- GdB3O6 (space group C2/c), at 300 K: DFT-r2SCAN wavenumber below which modes carry 50% of the heat in a polycrystal with 100 nm grains 125 cm⁻¹, wavenumber below which modes carry 90% of the heat in a polycrystal with 100 nm grains 669 cm⁻¹
- ordered Ba1.5Sr0.5NF (space group Cm, No. 8): DFT-r2SCAN (remark: signs depend on the cell's orientation) 42 component of the linear electro-optic tensor r 14.8 pm/V, 33 component of the linear electro-optic tensor r -10.4 pm/V, 23 component of the linear electro-optic tensor r 8.03 pm/V, 21 component of the linear electro-optic tensor r -6.82 pm/V, 62 component of the linear electro-optic tensor r -5.11 pm/V, 53 component of the linear electro-optic tensor r -4.46 pm/V
- AgZnAsO4 (space group I-4, No. 82): DFT-r2SCAN ωLO,max 865 cm⁻¹
- sulvanite-type Cu3TaSe4 (space group P-43m, No. 215), hole carriers: HSE06+SOC max. power factor/τ (Seebeck magnitude ≥ 100 μV/K, T = 300 K) 12 ×10¹⁰ W/(m K² s)